Calculated properties

compound & symmetry & case & functional & remark & result \\
\hline
Langmuir–Hinshelwood step H2* + Cl* → HCl* + H* on Al-terminated Al3Ti(110) & - & - & r²SCAN+rVV10//rev-vdW-DF2 & the same calculation in rev-vdW-DF2 missed its lab check; DFT didn't follow the whole path & energy barrier measured from the isolated adsorbed reactants 1.31 eV \\
p(2×2) asymmetric-dimer structure of clean Ge(100) & - & methylsilane adsorbed, in-plane cell area 1.28 nm² & transition-state theory on HSE06-D3(BJ)//r²SCAN+rVV10 & not checked against measurements & Arrhenius activation energy of molecular desorption at 250 °C 0.55 eV; base-10 logarithm of the rate constant for desorption of the intact molecule in s⁻¹ at 150 °C 8.9; base-10 logarithm of the rate constant for desorption of the intact molecule in s⁻¹ at 250 °C 10.2; base-10 logarithm of the rate constant for desorption of the intact molecule in s⁻¹ at 350 °C 11.0; base-10 logarithm of the rate constant for desorption of the intact molecule in s⁻¹ at 450 °C 11.6 \\
single interstitial Ru atom in a-MgSiO3 & - & +3 charge state, Fermi level at the middle of the gap, averaged over supercells using the most stable site in each & PBEsol on r²SCAN geometries & not checked against measurements; a learned potential made the glass & solution energy relative to bulk Ru 5.14 eV; incorporation energy relative to an isolated Ru atom -2.63 eV \\
CHCHO adsorbed on the Mo(110) surface & - & - & rev-vdW-DF2 & - & d(C_ads–Mo_surf), shortest 2.15 Å; d(O_ads–Mo_surf), shortest 2.12 Å; length of the C–H bond in the adsorbed state 1.10 Å; adsorbate C–C bond length 1.39 Å; length of the C–O bond in the adsorbed state 1.38 Å \\
MoO2⁻ + S dissociation channel of electron attachment to an isolated MoO2S molecule & - & - & ωB97M-V//ωB97X-D3(BJ) & not checked against measurements & thermochemical threshold at 0 K 1.92 eV \\
K6ZnBi5 & Pmmn & geometry optimized at the r²SCAN level, axis convention a < c < b & PBEsol + Boltzmann transport with a constant mean free path & not checked against measurements; without dispersion, so weakly bound layers or chains may lie too far apart; its Fermi surface is small, so slight doping could change this greatly & orbital magnetoresistance with the field perpendicular to the current (three-axis average, field × mean free path = 100 T nm) 2.2 %; orbital magnetoresistance with the field perpendicular to the current (three-axis average, field × mean free path = 1000 T nm) 120 %; orbital Δρ/ρ (B ∥ I, three-axis average, Bℓ = 100 T nm) 1.7 %; orbital Δρ/ρ (B ∥ I, three-axis average, Bℓ = 1000 T nm) 54 % \\
InGaZnO4 in the amorphous phase & - & In atom (neighbours O at 2.05, 2.06, 2.06 and 2.07 Å; H at 1.98 Å; nearest metal Zn at 2.98 Å; 1.98 Å from the defect) at interstitial H (charge 0; as H on metal; nearest metals Zn at 1.6 Å, In at 2.0 Å, Zn at 2.5 Å, Zn at 2.7 Å and Ga at 3.0 Å) & HSE06 on r²SCAN geometries & a learned potential made the glass; the structure isn't a minimum in HSE06; this form is never the stable one in HSE06 & local s spin magnetization inside the PAW sphere -0.011 electrons; p component of the local spin magnetization in the PAW sphere -0.005 electrons; d-orbital spin population in the atom's PAW sphere 0.022 electrons \\
bond-breaking step that turns adsorbed AlH(CH3)F into adsorbed Al(CH3)F plus hydrogen adatom on Al/Rh-terminated RhAl(110) & - & - & r²SCAN+rVV10//rev-vdW-DF2 & this method puts whole depositions too far uphill & reaction energy with each species adsorbed separately 0.07 eV \\
Si(001)-(2×1):H surface with SB steps of the rebonded type, bare only at the reaction site & - & reaction GeH3SiH3(g) → GeH3* + SiH3* (dissociative adsorption) at two neighbouring rebonded atoms at a step's foot (bare Si and bare Si), in-plane supercell area 4.73 nm² & r²SCAN+rVV10 & not checked against measurements; other bonds change too; the product isn't quite the equation's & energy of the product relative to the separated reactants -1.37 eV \\
the gas-phase dissociative ionization e⁻ + c-C4H8 → C4H7 (SMILES [CH]1CCC1) + H⁺ + 2 e⁻ & - & parent molecule: cyclobutane & r²SCAN-D4//ωB97X-D3(BJ) & - & thermochemical threshold at 0 K 17.56 eV \\
α-cristobalite SiO2(101) with 4.9 single silanols per nm² & - & band of the Si-O stretch of OH bonded to Si (mixed with the bend of OH bonded to Si; motion of the slab's own bonds; 4 modes per cell) at the reacting site before the step O-H* + HfCp(NMe2)3 → O-Hf(C5H5)(NMe2)2* + HNMe2, 1.6 nm² cell & GGA-PBEsol & - & average length of the stretching bonds 1.642 Å \\
monoclinic (P21/c) HfO2 with Y on 12.5% of the cation sites and Nb on 12.5% of the cation sites & - & stress-free, one quasi-random Hf24Y4Nb4O64 cell & GGA-PBEsol & - & ⟨ε^S⟩, static relative permittivity 20.1; ε_min^S (static, smallest principal value) 16.2; median principal value of the static relative permittivity tensor, constant strain 20.8; highest principal static k value at fixed strain 23.3 \\
hydroxylated α-Al2O3(0001), with 15.3 bridging OH per nm² & - & C atom (bonded to 3 H and C; one of 4 alike) of intact adsorbed Zr(NEtMe)4, coverage 0.73 per nm² & HSE06 ΔSCF on r²SCAN+rVV10 geometries & not checked against measurements & core-level C 1s binding-energy shift (relative to C bonded to 3 H and C in gaseous Zr(NEtMe)4) -1.09 eV \\
wz-Al0.75Sc0.25N with Zr and compensating vacancies on 12.5% and 4.17% of the cation lattice sites, respectively & - & zero stress, one Al28Sc12Zr6N48 special quasirandom structure (SQS) & r²SCAN+rVV10 & - & c-axis longitudinal acoustic velocity with piezoelectric stiffening 8.28 km/s \\
periclase (magnesium oxide) & - & Sc substituting for Mg (Sc_Mg) & r²SCAN & this charge state isn't settled & closest scandium–oxygen distance, charge state 0 2.14 Å; displacement of Sc from the lattice site in charge state 0 0.00 Å \\
nitrogen substituting for oxygen in amorphous indium gallium zinc oxide (In:Ga:Zn = 3:1:1) & - & threefold O site in the pristine host, with Zn at 1.92 Å and In at 2.06 and 2.08 Å & HSE & a learned potential made the glass; not checked against measurements, and a related check on crystals missed; one site in one model & (+/-) thermodynamic transition level above the valence band edge 1.50 eV \\
surface-bound RuH2(PF3)3 on aluminum-terminated RuAl(100) & - & - & rev-vdW-DF2 & - & q_ads (Bader) -1.60 e; ΔΦ_ads at an area of 1.61 nm² per adsorbate 0.85 eV; wavenumber of the stiffest harmonic adsorbate mode 1471 cm-1 \\
reaction MoH(Cp)* → Mo(Cp)* + H* on Si-terminated Mo3Si(110) & - & - & RPBE//rev-vdW-DF2 & this method puts whole depositions too far uphill & reaction energy with each species adsorbed separately 0.15 eV \\
isolated slab with 5 metal-atom layers built from bulk ferroelectric Pca21 HfO2 in the (111) orientation & - & polar axis ∥ c, double-sided H2O adsorption at 5 per 45 Å² per face & LDA on r²SCAN+rVV10 geometries & the same calculation in r2SCAN+rVV10 missed its lab check; includes the effect of the field from its faces' net charge & adsorption energy per H2O relative to the bare film (negative if favorable) -1.459 eV \\
gas-phase dissociation RhMe(CO)⁻ → Rh(CO) + CH3⁻ & - & - & ωB97M-V//ωB97X-D3(BJ) & not checked against measurements & reaction energy for dissociation at 0 K 3.47 eV \\
Co substituting for Si at the coincidence interface of B20 CoSi(001) with TiN(001) & - & one antisite atom per 0.77 nm², matched at 4:9 surface cells, rotated by 0°, TiN strained by -2.4% and -2.4% & r²SCAN & this method missed its lab check; an idealized interface, with no sites tried inside the TiN; the host has moments that may be an artifact; the interface was relaxed in a higher electronic state; may not be fully relaxed & Rice–Wang ΔW_sep per antisite atom (CoSi fracture surface, < 0 embrittling) 0.75 eV; ΔW_sep, antisite on the CoSi fracture surface, per unit area 0.16 J/m^2 \\
gaseous RuH(PF3)2 & - & name: hydridobis(trifluorophosphine)ruthenium & ωB97M-V//ωB97X-D3(BJ) & - & Ru 4d character of the excess-electron orbital in the relaxed anion 55 %; P 3p character of the excess-electron orbital in the relaxed anion 18 %; P 3s character of the excess-electron orbital in the relaxed anion 13 %; F 2p character of the excess-electron orbital in the relaxed anion 7 %; excess-electron MO fraction outside the free atoms' occupied AO shells (optimized anion) 7 %; RMS orbital radius of the additional electron in the relaxed negative ion 1.8 Å \\
the D022 Al3Ti(112) / 4 atomic planes of hcp Ru(0001) / D022 Al3Ti(112) junction & - & listed from the bottom up, matched at 3:13:3 surface cells, strained by up to 2.6%, each crystal's close-packed rows turned from the last one's by 19° then 19°, the two leads twinned & r²SCAN + Landauer transport & this method missed its lab check on sharp joins of pure metals; an idealized interface; it has moments that may be an artifact & RA product 2.76 fΩ m²; mean electron reflectivity 58.7 %; Landauer conductance per unit cross-sectional area 0.2130 ×10¹⁵ S/m² \\
Cl-terminated Si(001)-(2×1) with one subsurface Ge atom directly below the reaction site & - & reaction SiH4(g) + Cl* → H* + SiH3Cl(g) (exchange with a surface group; the two bonds swap partners) at a surface Si atom, in-plane supercell area 2.36 nm² & r²SCAN+rVV10 & not checked against measurements; includes a rearrangement after desorption & energy required to desorb the gaseous product -0.08 eV \\